Computed values

Within r2SCAN+rVV10, Rb2AgIrBr6 (P-3m1) is found to have a net moment of 0.0 μB/atom. Within DFT (r2SCAN), Fe2InCrS6 (C2/c, #15) is found to have a net moment of 0.0 μB/atom. SiH4 (I-42m) was studied in r2SCAN+D4, where its volume equals 13 Å³/atom. Within r2SCAN+U, Ca2Hg2FeO5 (R3m, #160) is found to have a density of 6.41 g/cm³ and an energy above competing phases of 36 meV/atom. Within DFT-PBEsol, Ag5V2Se8 (P-42m, #111) is found to have a volume of 27 Å³/atom. EuRhPd (P4_122, #91) was studied in DFT (r2SCAN), where its bulk modulus equals 119 GPa. CoFe4GaO8 (R3m) was studied in r2SCAN+U, where its energy of formation equals -1.7 eV/atom. Within GW (G₀W₀@r2SCAN), ZnSi2S5 (C222) is found to have a calculated band gap of 4.5 eV.